| Formula | Space group | Case | Theory | Remark | Formation energy E_f [eV] |
|---|---|---|---|---|---|
| La3Rh7Au2 intermetallic | #12 | neutral Rh vacancy (6-fold site), 36-atom host supercell, chemical potentials taken from the elemental phases | DFT (PBEsol) | - | 2.27 |
| sodium lithium actinium phosphide (NaLi2AcP2) | #164 | neutral Li vacancy, 54-atom host supercell, chemical potentials taken from the elemental phases | HSE06 hybrid DFT | doubtful: it includes the strain energy of another functional's geometry | 2.15 |
| HfRuSb | F-43m | neutral Sb-on-Ru antisite, 24-atom cell, from the pure elements | DFT (PBEsol) | - | 0.85 |
| zirconium tungsten molybdenum sulfide (ZrW2MoS8) | #8 | neutral Li in an interstitial position, 24-atom host supercell, chemical potentials taken from the elemental phases | rVV10 | doubtful: the cells may differ in a second way, such as a distortion that only some of them made, so their differences needn't come from the stated change | -2.16 |
| TaSn3S2Se6 | #156 | neutral S vacancy (next to 3 Ta), 36-atom host supercell, chemical potentials taken from the elemental phases | HSE06+D3(BJ) | doubtful: it includes the strain energy of another functional's geometry | 2.97 |
| scandium indium sulfide (Sc4InS2) | #63 | neutral Sc vacancy (10-fold site), 28-atom host supercell, chemical potentials taken from the elemental phases | DFT (PBEsol) | doubtful: it relaxed to a cell whose proportions differ from the given one's by over 8% | 2.22 |
| Zr2CuS4 | I41/amd | neutral Cu vacancy, 28-atom cell, from the pure elements | SevenNet-0 (machine-learned potential) | - | -0.25 |
| Y4GaTeSe2 | #10 | neutral Ga-on-Se antisite defect (site 2 of 2), 32-atom host supercell, chemical potentials taken from the elemental phases | r2SCAN-L | doubtful: it includes the strain energy of another functional's geometry | 2.66 |
| titanium molybdenum silicide (Ti2Mo4Si5) | #15 | neutral Ti-on-Si antisite defect (next to 4 Mo, 2 Si and 4 Ti), 44-atom host supercell, chemical potentials taken from the elemental phases | SG4 | doubtful: it includes the strain energy of another functional's geometry | 1.96 |
| Mo4Fe3 intermetallic | #65 | neutral Mo vacancy (14-fold site), iron-rich, 42 atoms/cell | PET-OMat-S (machine-learned potential) | - | 2.01 |
| silver tin selenide (Ag4Sn3Se8) | #166 | neutral Ag-on-Sn antisite defect, 30-atom host supercell, chemical potentials taken from the elemental phases | DFT (PBEsol) | - | 0.96 |
| strontium zirconium oxide (Sr4Zr4O11) | #1 | neutral Sr vacancy (site 1 of 4), 38-atom host supercell, chemical potentials taken from the elemental phases | r2SCAN+D3(BJ) | doubtful: it includes the strain energy of another functional's geometry | 2.62 |
| Ca3Cu7Zn2 intermetallic | #12 | neutral Cu vacancy (7-fold site), 36-atom host supercell, chemical potentials taken from the elemental phases | PET-OMat-S (machine-learned potential) | - | 0.83 |
| hafnium tantalum selenide (Hf2TaSe6) | - | neutral Se vacancy in a sheet, 36-atom host supercell, chemical potentials taken from the elemental phases | DFT (PBEsol) | - | 2.54 |
| Ca4RhPd3 | P4/mmm | neutral Pd vacancy (site 2 of 3), 32-atom cell, from the pure elements | SevenNet-0 (machine-learned potential) | - | 1.11 |
| Pb8S3Se3Te2 | #6 | neutral Se vacancy (site 1 of 3), 32-atom host supercell, chemical potentials taken from the elemental phases | r2SCAN+rVV10 | - | 2.58 |
| Mg3CuAl3Ge2 | P31m | neutral Mg interstitial, 27-atom cell, from the pure elements | HSE06 hybrid DFT | doubtful: it includes the strain energy of another functional's geometry | 2.77 |
| Sn12GeSiO16 | P3m1 | neutral Sn interstitial, 30-atom cell, from the pure elements | mBEEF | doubtful: it includes the strain energy of another functional's geometry | 2.60 |
| TiNb2WAl12 intermetallic | #35 | neutral Al vacancy (next to 8 Al, 3 Nb and 1 W), 48-atom host supercell, chemical potentials taken from the elemental phases | r2SCAN+rVV10 | - | 1.98 |
| MnIrPtGa intermetallic | #119 | neutral Pt-on-Ga antisite defect, 32-atom host supercell, chemical potentials taken from the elemental phases | r2SCAN+rVV10 | doubtful: it includes the strain energy of another functional's geometry | 1.15 |
| Nb2Mo3 intermetallic | #123 | neutral Mo vacancy (site 4 of 4), molybdenum-rich, 40 atoms/cell | r2SCAN meta-GGA | - | 3.17 |
| Zr5AlSn2 intermetallic | #15 | neutral Al vacancy, 32-atom host supercell, chemical potentials taken from the elemental phases | DFT (PBEsol) | - | 3.58 |
| BaRhAl6 intermetallic | #123 | neutral Rh-on-Al antisite defect (next to 5 Al), 32-atom host supercell, chemical potentials taken from the elemental phases | PET-MAD-S 1.6 (machine-learned potential) | - | -0.93 |
| Zr3Ti3Ge2Si | #157 | neutral Ge vacancy, 27-atom host supercell, chemical potentials taken from the elemental phases | TM | doubtful: it includes the strain energy of another functional's geometry | 4.57 |
| Ag6TeO8 | #148 | neutral H in an interstitial position, 30-atom host supercell, chemical potentials taken from the elemental phases | r2SCAN meta-GGA | doubtful: it includes the strain energy of another functional's geometry | -0.30 |
| In3Al3As2Sb4 | #8 | neutral Al vacancy (next to 2 As and 2 Sb), 36-atom host supercell, chemical potentials taken from the elemental phases | SevenNet-0 (machine-learned potential) | - | 1.19 |
| magnesium cadmium zinc telluride (MgCd2Zn4Te7) | #160 | neutral Mg self-interstitial, 42-atom host supercell, chemical potentials taken from the elemental phases | SevenNet-l3i5 (machine-learned potential) | - | 0.28 |
| In2Ga2SeTe3 | #156 | neutral Se vacancy, 32-atom host supercell, chemical potentials taken from the elemental phases | HSE06+D3(BJ) | doubtful: it includes the strain energy of another functional's geometry | 2.64 |
| InGa3Al3N7 | R3m | neutral Al vacancy (site 1 of 3), 42-atom cell, from the pure elements | PET-OMat-S (machine-learned potential) | - | 8.54 |
| zirconium nitride (Zr2N) | #164 | neutral H in an interstitial position, nitrogen-rich, 27 atoms/cell | PET-MAD-S 1.6 (machine-learned potential) | - | -1.01 |
| sodium barium ruthenium oxide (NaBa3Ru2O9) | #164 | neutral C in an interstitial position, 30-atom host supercell, chemical potentials taken from the elemental phases | DFT-LDA | doubtful: it includes the strain energy of another functional's geometry | 0.90 |
| TaRhCuGa intermetallic | #216 | neutral Cu vacancy, 32-atom host supercell, chemical potentials taken from the elemental phases | r2SCAN+D3(BJ)-ATM | - | 0.03 |